orthorhombic NiAsS in Pca21 by r2SCAN+rVV10 → average DOS within approximately ±0.4 eV of the Fermi level 0.538 states/eV per atom
orthorhombic Hf2Ti2Al3 in Cmmm, neutral aluminum antisite on the titanium site, 28-atom supercell by r2SCAN+SOC → average DOS within approximately ±0.4 eV of the Fermi level 0.583 states/eV per atom
monoclinic Mn2Fe4PdNi5 in P2/m by GGA-PBEsol → average DOS within approximately ±0.4 eV of the Fermi level 1.117 states/eV per atom, spin polarization ratio near the Fermi energy 8.75 %, largest on-site spin moment 2.634 μB
Ta5Nb2MoC8 in C2/m by r2SCAN+SOC → average DOS within approximately ±0.4 eV of the Fermi level 0.320 states/eV per atom
tetragonal Mg5GaSn in P4/mmm, neutral gallium antisite on the tin site, 28-atom supercell by rMS-RPBEl → average DOS within approximately ±0.4 eV of the Fermi level 0.308 states/eV per atom
NiAs-type ScTe in P63/mmc, molybdenum substituting for scandium, 1 out of 24 by HSE06 hybrid DFT → average DOS within approximately ±0.4 eV of the Fermi level 0.520 states/eV per atom
hexagonal Ca5Mg in P-62m, neutral calcium vacancy (next to 10 Ca and 2 Mg), 36-atom supercell by TPSS → average DOS within approximately ±0.4 eV of the Fermi level 1.133 states/eV per atom
LaAu2Ge2 in I4/mmm, Pd substituting for Au, 1 in 10 by HSE06 hybrid DFT → average DOS within approximately ±0.4 eV of the Fermi level 0.244 states/eV per atom
Zr4C2NO in R-3m, neutral O vacancy, 32-atom cell by r2SCAN meta-GGA → average DOS within approximately ±0.4 eV of the Fermi level 0.294 states/eV per atom
rhombohedral Hf2Mn3Ge in R-3m, neutral manganese vacancy, 24-atom supercell by HSE06 hybrid DFT → average DOS within approximately ±0.4 eV of the Fermi level 0.564 states/eV per atom, spin polarization ratio near the Fermi energy -27.57 %, total magnetic moment per cell 28.35 μB, largest on-site spin moment 3.436 μB
filled skutterudite LaRu4As12 in Im-3, tin substituting for arsenic, 1 out of 24 by HSE06 hybrid DFT → average DOS within approximately ±0.4 eV of the Fermi level 0.247 states/eV per atom
tetragonal La2AgBi in P4/mmm by GGA-PBEsol → average DOS within approximately ±0.4 eV of the Fermi level 0.879 states/eV per atom